First-principles data

We ran r2SCAN meta-GGA on WSi2 (I4/mmm, no. 139) (C11b-type structure, fully relaxed shear deformation in the (011)[100] system) and found that its separation of the tungsten–silicon neighbours most extended by the load when sheared to 0% strain is 2.610 Å, its separation of the tungsten–silicon neighbours most extended by the load when sheared to 1.4% strain is 2.627 Å, its separation of the tungsten–silicon neighbours most extended by the load when sheared to 3.5% strain is 2.655 Å, its separation of the tungsten–silicon neighbours most extended by the load when sheared to 7% strain is 2.706 Å, its separation of the tungsten–silicon neighbours most extended by the load when sheared to 10.5% strain is 2.765 Å and its separation of the tungsten–silicon neighbours most extended by the load when sheared to 14% strain is 2.846 Å.